Simulation summary

In4NP3 (space group #215)
functional: r²SCAN
V/N: 23 Å³/atom

C2GeSi (space group #156)
functional: MACE-MPA-0 (machine-learned potential)
V/N: 11 Å³/atom

In3Ga2P3As2 (space group Imm2)
functional: GGA-PBE
V/N: 25 Å³/atom

Nb4O15Ta2 (space group #8)
functional: MACE-MPA-0 (machine-learned potential)
V/N: 13 Å³/atom